Simulation summary

When HfZrInGa in P4mm is calculated with HSE06 (remark: doubtful: it includes the strain energy of another functional's geometry), the enthalpy of formation is -0.4 eV/atom. When MgCu2VTe4 in I-42m is calculated with HSE06, the enthalpy of formation is -0.4 eV/atom. When Sr4AgAs in P2/m is calculated with SOGGA (remark: doubtful: it includes the strain energy of another functional's geometry), the enthalpy of formation is -0.4 eV/atom. We ran r2SCAN on ordered FeSi0.75Ge0.25 in Im-3m and found that its enthalpy of formation is -0.1 eV/atom. We ran r2SCAN on BaSO4 in Cmcm and found that its enthalpy of formation is -2.4 eV/atom. Measurements on BaSO4 (Pnma) find a formation enthalpy of -1473.2 kJ/mol (298 K). When chalcopyrite BeSiN2 is calculated with r2SCAN, the enthalpy of formation is -1.4 eV/atom. We ran r2SCAN on BaSeCl in Immm and found that its enthalpy of formation is -2.3 eV/atom. We ran rSCAN on Al3InAsSb3 in Cm (remark: doubtful: it includes the strain energy of another functional's geometry) and found that its enthalpy of formation is -0.3 eV/atom. When RbTlS in P3m1 is calculated with LDA, the enthalpy of formation is -0.8 eV/atom. We ran rVV10 on TaHf2S2Se4 in P3m1 and found that its enthalpy of formation is -1.2 eV/atom. When CsGaH2 in Cmcm is calculated with PBEsol, the enthalpy of formation is -0.3 eV/atom. We ran r2SCAN+SOC on Ta2W5 in R-3m and found that its enthalpy of formation is -0.1 eV/atom. When AlB3P2As2 in Cmm2 is calculated with PBEsol, the enthalpy of formation is -0.1 eV/atom. When SrZrO2S in P4mm is calculated with WC, the enthalpy of formation is -2.9 eV/atom. We ran LDA on Sn6STe5 in P-3m1 and found that its enthalpy of formation is -0.3 eV/atom. We ran r2SCAN on CuZnVO4 in Cmcm and found that its enthalpy of formation is -1.8 eV/atom. When Ge2Si in P-62m is calculated with PET-OMat-S (machine-learned potential), the enthalpy of formation is 0.4 eV/atom. When RuIn3 in P4_2/mnm is calculated with PBEsol, the enthalpy of formation is -0.1 eV/atom. We ran SevenNet-0 (machine-learned potential) on TiTa2SiC4 in P3m1 and found that its enthalpy of formation is -0.2 eV/atom. We ran r2SCAN on Y10CuAu in I4/mmm and found that its enthalpy of formation is -0.2 eV/atom. We ran HSE06 on Al2Ni3In in R-3m (remark: doubtful: it includes the strain energy of another functional's geometry) and found that its enthalpy of formation is -0.1 eV/atom. We ran r2SCAN on NiAgTe in P4/nmm and found that its enthalpy of formation is 0.0 eV/atom. When LiHfIrSn in F-43m is calculated with AM05, the enthalpy of formation is -0.8 eV/atom. When Rb4H2O2BrCl in Pm is calculated with optPBE-vdW, the enthalpy of formation is -1.7 eV/atom. We ran r2SCAN on Cu3Au-type PdCu3 and found that its enthalpy of formation is -0.1 eV/atom. When LiPd2Sn in Fm-3m is calculated with PBEsol, the enthalpy of formation is -0.7 eV/atom. We ran PBEsol on SrCaLi2P2 in P-3m1 and found that its enthalpy of formation is -1.0 eV/atom. When BeCuGaSe3 in Cm is calculated with PBEsol, the enthalpy of formation is -0.5 eV/atom. When AuAg2Zn in I-4m2 is calculated with HSE06, the enthalpy of formation is -0.1 eV/atom. We ran r2SCAN on Na2Au2Ba2Te3Se in P1 and found that its enthalpy of formation is -1.3 eV/atom. We ran LDA on ZrGa7 in Fm-3m and found that its enthalpy of formation is -0.2 eV/atom. When InGa5BSb7 in R3m is calculated with PET-OMAD-S (machine-learned potential), the enthalpy of formation is 0.0 eV/atom.